Simulation summary

r²SCAN molecular dynamics run on fluorinated monoclinic HfO2(-111) with 18.3 × 10¹⁴ F atoms/cm², one impact of a neutral 5 eV F atom, vertical incidence, aimed 0.1 Å from the highest Hf, line passing 0.54 Å from an F at z = +1.8 Å and 0.10 Å from an Hf at z = 0 (z up from the top), slab 0 K (remark: not checked against measurements; one trajectory, not a mean) finished: relaxed retained-F depth below the host's top atom, negative above it = -1.3 Å, number of the slab's bonds left broken between the atoms that remain, after relaxing = 0.00
ωB97M-V//ωB97X-D3(BJ) run on metathesis reaction WF6 + GeH4 → WHF5 + GeH3F in the gas phase (remark: not checked against measurements) finished: enthalpy change from reactants to products at 298 K = 115.6 kJ mol⁻¹, Gibbs free energy of reaction at 100 °C and 1 bar = 96.7 kJ mol⁻¹, Gibbs free energy of reaction at 200 °C and 1 bar = 92.1 kJ mol⁻¹, Gibbs free energy of reaction at 300 °C and 1 bar = 87.6 kJ mol⁻¹, Gibbs free energy of reaction at 400 °C and 1 bar = 83.2 kJ mol⁻¹